Computed values

With DFT-r2SCAN, we obtain for intermetallic Sc2Ni3Ru in P6_3/mmc a charge-current spin polarization Pj (majority spin positive) of 19 %, a lowest plasma frequency ωp along any direction of 2.83 eV, a largest principal plasma frequency of 3.35 eV, a resistivity–mean free path product of 12.4 10⁻¹⁶ Ω m², a product of bulk resistivity and mean free path along the most favourable axis of 11.2 10⁻¹⁶ Ω m² and a highest ρλ among the transport axes of 15.9 10⁻¹⁶ Ω m².
With r²SCANh, we obtain for CdBeO2 (cadmium beryllium oxide) in I-42d a net magnetic moment μ of 0.0 μB/atom.
With DFT-PBEsol, we obtain for intermetallic Ho5Tl4 in P6_3/mcm an incompressibility of 64 GPa.
With r²SCAN+U, we obtain for Li4Ti5V3O16 (lithium titanium vanadium oxide) in Cm a density of 3.95 g cm⁻³ and a decomposition energy ΔEd (compound minus competing phases) of 16 meV atom⁻¹.
Calculations on Cu3Ta7O19 (copper tantalum oxide) in P6_3/m with r²SCAN, harmonic yield a lowest zone-centre optical mode frequency calculated with r2SCAN (negative if imaginary) of 13 cm^-1, a highest Γ-point phonon frequency without LO-TO splitting (r2SCAN) of 997 cm^-1, a lowest cell-doubling phonon frequency (r2SCAN, negative if imaginary) of 7 cm^-1, a r²SCAN minimum phonon frequency (negative if imaginary, otherwise set to 0) of -27 cm^-1 and a r²SCAN maximum phonon frequency ω_max of 997 cm^-1.
Calculations on Al2GeO5 in Cmcm with r²SCAN (on a learned potential's structures, which DFT didn't relax again where its forces were small, with any size correction from that potential's own relaxations) yield a copper interstitial migration energy along the most favorable pathway of 1.214 eV.
Calculations on the (010) surface of La3Bi2Te (lanthanum bismuth telluride) in Immm with RPBE yield a RPBE molecular adsorption energy of H2O of -0.50 eV.
Calculations on YCl (yttrium chloride) in R-3m with r²SCAN+rVV10 yield a heat of formation of -1.8 eV atom⁻¹.
Calculations on La11LuIn20O48 (lanthanum lutetium indium oxide) in F222 with DFT-HSE06 yield a net magnetic moment μ of 0.0 μB/atom.
Calculations on Sr24HoIr7O48 (strontium holmium iridium oxide) in P-1 with DFT-r2SCAN yield a volume of 14 A^3/atom.
With DD-r²SCANH with spin-orbit coupling, we obtain for BaInAlTe4 in P4/nbm a computed band gap Eg of 1.7 eV.
Calculations on intermetallic FeCo2Al8 in Immm with DFT-r2SCAN yield a computed band gap Eg of 0.0 eV.
With DFT-r2SCAN, we obtain for V5Te8 (vanadium telluride) in C2/m (remark: another defect is cheaper) a ΔE for the lowest-energy site swap of two unlike atoms of 4.12 eV.
With DFT-r2SCAN, we obtain for HgCd2O3 in C2/m a shear modulus G of 20 GPa and a Young modulus of 56 GPa.
Calculations on the ZnGa2GeN4(103) surface in I-42m with r²SCAN+rVV10 yield a specific surface energy of 2.6 J/m2.
Calculations on interstitial Cu in MgSnN2 in Pna21 with DFT-r2SCAN yield a relaxation volume of one Cu interstitial of 19.1 Å³ and a change in total cell magnetisation on addition of one copper atom of 0.00 Bohr magnetons.